fluorinated rutile SnO2(110) (9.3 F/nm²), reaction Sn(acac)3* + F* + Sn(acac)2(g) → Sn(acac)4* + SnF(acac)(g) at a top Sn atom (originally bonded to 5 O and 1 F), surface area of 1.29 nm² per cell; HSE06-D3(BJ)//r2SCAN+rVV10 (remark: not checked against measurements; a state may be metastable; crowded by its periodic images; sensitive to the slab's thickness); reaction energy of the ligand's uptake: 1.01 eV